Computed values

We ran transition-state theory on HSE06-D3(BJ)//r2SCAN+rVV10 on the reaction Hf(NMe2)4 → HfC8H24N4(H)* (in which the surface's O-H bond parts, with what it took from the surface in brackets; Hf(NMe2)4 = tetrakis(dimethylamido)hafnium) at a full inhibitor layer of butyl(dimethylamino)dimethylsilane (bound by SiMe2(nBu)(NMe2) + H* → SiC6H15* + C2H7N; 2.5 per nm²) on amorphous HfO₂ film surface with an areal OH density of 6.7/nm² (supercell area 1.19 nm², p_gas = 10 Pa) (remark: not checked against measurements; a product has no bond to the surface, and might desorb; one patch of a glass that a learned potential made; with estimated vibrations) and found that its common logarithm of the rate coefficient for the reverse process (per second) at 250 °C is 9.6.
We ran RPBE//r2SCAN+rVV10 on bis(acetylacetonato)dioxomolybdenum adsorbed on TiN(111), with a full layer of O in the places of the next N, and H on one O in three (1.62 nm² cell) (remark: not checked against measurements; includes a rearrangement of the surface) and found that its adsorption energy for molecular (undissociated) adsorption, negative if favourable is -0.07 eV.